Relaxed structures from a DFT study of the ligand transfer F* + HCl → Cl* + HF, which hands Cl to the added Ga atom (originally bonded to 6 F) on GaF3(01-12) with one added GaF3 unit

They can include metastable forms and reference structures, such as a clean host or a free molecule. Learned potentials proposed many of the starting structures, and made any amorphous part.

A slab (ClF147Ga49H), relaxed in r2SCAN+rVV10 with the first 56 atoms held:
198
Lattice="14.2072 0 0 0.9766 14.1736 0 0 0 25" pbc="T T F"
F 6.819 0.623 6
F 13.922 0.623 6
F 3.511 4.167 6.001
F 10.614 4.166 6
F 7.306 7.71 6
F 14.411 7.71 6
F 3.999 11.253 6
F 11.103 11.253 6
F 2.131 0.551 7.268
F 9.235 0.551 7.268
F 4.355 1.89 7.332
F 11.459 1.89 7.331
F 5.927 4.095 7.269
F 13.031 4.095 7.268
F 1.047 5.433 7.332
F 8.151 5.433 7.331
F 2.62 7.638 7.269
F 9.723 7.638 7.268
F 4.843 8.977 7.332
F 11.947 8.977 7.331
F 6.415 11.182 7.269
F 13.519 11.181 7.268
F 1.536 12.52 7.332
F 8.639 12.52 7.331
Ga 0.254 0.226 7.605
Ga 7.357 0.226 7.605
Ga 4.05 3.77 7.606
Ga 11.153 3.77 7.605
Ga 0.742 7.313 7.606
Ga 7.846 7.313 7.605
Ga 4.538 10.857 7.606
Ga 11.642 10.857 7.605
Ga 3.792 0.278 8.02
Ga 10.896 0.278 8.02
Ga 0.484 3.821 8.02
Ga 7.588 3.821 8.02
Ga 4.28 7.365 8.02
Ga 11.384 7.365 8.02
Ga 0.973 10.908 8.02
Ga 8.076 10.908 8.02
F 7.137 2.047 8.249
F 14.241 2.047 8.249
F 2.252 3.317 8.225
F 9.355 3.317 8.225
F 3.829 5.591 8.25
F 10.933 5.591 8.249
F 6.048 6.86 8.226
F 13.151 6.86 8.225
F 7.626 9.134 8.249
F 14.729 9.134 8.25
F 2.74 10.403 8.226
F 9.844 10.403 8.225
F 4.318 12.678 8.249
F 11.421 12.678 8.249
F 6.536 13.947 8.225
F 13.639 13.947 8.225
F 4.573 3.441 9.462
F 11.676 3.44 9.462
F 1.242 7.006 9.492
F 8.366 6.99 9.461
F 5.068 10.536 9.462
F 12.141 10.565 9.501
F 1.753 14.07 9.465
F 8.854 14.082 9.468
F 3.413 0.879 9.71
F 10.526 0.866 9.715
F 7.212 4.42 9.71
F 14.301 4.423 9.701
F 3.912 7.969 9.708
F 11.022 7.97 9.707
F 7.72 11.514 9.713
F 14.802 11.523 9.7
F 2.459 4.417 10.847
F 6.258 7.975 10.848
F 2.959 11.521 10.83
F 5.764 0.892 10.857
F 12.876 0.88 10.864
F 1.005 2.23 10.858
F 8.113 2.246 10.876
F 9.564 4.431 10.86
F 4.82 5.781 10.868
F 11.913 5.779 10.853
F 13.374 7.975 10.911
F 1.518 9.315 10.885
F 8.605 9.335 10.871
F 10.067 11.536 10.928
F 5.297 12.878 10.877
F 12.408 12.868 10.924
Ga 0.467 0.457 11.216
Ga 7.57 0.469 11.22
Ga 4.267 4.012 11.208
Ga 11.368 4.011 11.211
Ga 8.061 7.558 11.212
Ga 4.756 11.097 11.213
Ga 0.965 7.548 11.282
Ga 11.867 11.092 11.3
Ga 0.712 4.006 11.448
Ga 1.215 11.094 11.44
Ga 4.025 0.477 11.476
Ga 11.127 0.471 11.489
Ga 7.821 4.02 11.479
Ga 4.521 7.559 11.476
Ga 11.616 7.554 11.473
Ga 8.315 11.108 11.486
F 2.216 0.057 11.832
F 9.315 0.06 11.838
F 3.731 2.304 11.839
F 10.831 2.305 11.827
F 6.01 3.595 11.829
F 13.116 3.593 11.833
F 0.419 5.817 11.838
F 7.522 5.846 11.835
F 2.728 7.105 11.814
F 9.802 7.125 11.805
F 4.223 9.39 11.836
F 11.307 9.372 11.841
F 6.499 10.689 11.824
F 13.64 10.654 11.824
F 0.936 12.921 11.85
F 8.003 12.939 11.839
F 0.102 1.091 13
F 7.184 1.11 12.986
F 3.883 4.643 12.98
F 11.019 4.647 12.985
F 7.682 8.19 12.977
F 4.379 11.744 12.986
F 0.682 8.135 13.077
F 11.597 11.677 13.094
F 4.55 0.143 13.242
F 11.691 0.178 13.237
F 1.241 3.588 13.197
F 8.364 3.679 13.233
F 5.067 7.215 13.228
F 12.133 7.163 13.21
F 1.827 10.763 13.177
F 8.828 10.765 13.239
F 1.527 5.905 14.319
F 2.458 1.037 14.449
F 9.564 1.064 14.425
F 11.971 2.464 14.441
F 6.28 4.587 14.418
F 2.994 8.117 14.426
F 10.05 8.116 14.394
F 12.443 9.49 14.375
F 6.762 11.677 14.444
F 13.949 11.717 14.42
F 4.859 2.45 14.488
F 8.65 5.985 14.481
F 5.335 9.546 14.462
F 9.124 13.089 14.492
F 13.398 4.552 14.598
F 2.037 13.082 14.601
Ga 0.665 0.735 14.695
Ga 7.771 0.708 14.673
Ga 11.555 4.242 14.683
Ga 4.492 4.253 14.658
Ga 8.261 7.788 14.668
Ga 4.971 11.337 14.669
Ga 1.221 7.721 14.841
Ga 12.135 11.275 14.868
Ga 1.018 4.213 15
Ga 11.855 7.787 15.042
Ga 1.48 11.277 14.974
Ga 4.277 0.683 15.095
Ga 11.36 0.705 15.088
Ga 8.071 4.227 15.091
Ga 4.764 7.773 15.086
Ga 8.568 11.308 15.099
F 13.674 7.301 15.309
F 10.382 10.868 15.35
F 6.122 0.262 15.382
F 13.249 0.3 15.413
F 7.599 2.38 15.432
F 2.838 3.781 15.352
F 9.914 3.78 15.375
F 4.302 5.912 15.434
F 11.393 5.91 15.419
F 6.614 7.323 15.353
F 0.991 9.51 15.407
F 8.085 9.453 15.429
F 3.3 10.904 15.38
F 4.793 13.004 15.438
F 11.885 13.069 15.376
F 0.548 2.427 15.486
F 1.666 7.111 16.622
F 12.753 10.896 16.619
F 3.866 1.24 16.692
F 11.018 1.362 16.662
F 7.676 4.78 16.693
F 0.857 4.942 16.68
H 1.301 6.13 16.745
F 11.45 8.299 16.657
F 4.458 8.363 16.695
F 1.149 11.784 16.738
F 8.167 11.857 16.702
Ga 13.889 11.568 17.93
F 13.414 13.21 18.14
Cl 14.345 10.105 19.334
